When monoclinic ordered CsSn0.5Ge0.5Te2 (space group P2_1/c) is calculated with hybrid DFT (HSE06), the computed energy gap is 1.63 eV.